Computed values

formula; system; functional; remark; result
(10-14) surface of MgCl2; top Mg atom (originally bonded to 5 Cl) carrying 1 I (the surface has 1 Cl fewer), 1.56 nm² cell; r²SCAN+rVV10; -; "atoms-in-molecules (AIM) Bader charge of Mg 1.72 e; outward displacement Δz of the magnesium atom 0.08 Å; shortest bond length between the Mg atom and the surface 2.40 Å; no. of Mg-surface bonds left 4"
L12 YIn3; -; RPBE + Boltzmann transport; the same calculation in r2SCAN missed its lab check; "electron mean free path λ at 295 K, from the ρλ product and the phonon-limited resistivity 7.63 nm; current-weighted mean electron scattering length λ_mfp at 295 K 8.54 nm"